amorphous Ga-Zn oxide (Ga:Zn = 1:5), Zn atom (bonded to 4 O at 1.92 to 2.02 Å) (the lower in coupling of 2 such), defect-free, quenched sample 5 / r²SCAN (remark: such values missed their lab check; a learned potential made the glass) / C_Q(⁶⁷Zn): -20.2 MHz / EFG asymmetry parameter η: 0.56
a-In-Zn-O (cation ratio In:Zn = 1:5), Zn atom (bonded to 4 O; 3.56 Å from the defect) at interstitial H (charge -1; as a hydroxyl; nearest metals Zn at 2.4 Å, Zn at 2.4 Å, Zn at 2.6 Å, Zn at 2.8 Å and In at 2.9 Å) / r²SCAN (remark: such values missed their lab check; a learned potential made the glass; it may ionize in a larger cell; metals trap two of the electrons, and in HSE06 such forms are almost never as stable as charge +1) / C_Q(⁶⁷Zn): 19.0 MHz / EFG asymmetry parameter η: 0.83